Computed values

## ScPtPd2 (space group P4/mmm)
SevenNet-0 (machine-learned potential) results
formation energy: -0.96 eV/atom

## Pb3CdSe4 (space group P4/mmm)
WC results
theoretical band gap: 0.00 eV

## CdHg3STe3 (space group Pmm2)
HSE12s results
theoretical band gap: 0.32 eV

## SnC2Si13 (space group P-42m)
r2SCAN results
formation energy: 0.24 eV/atom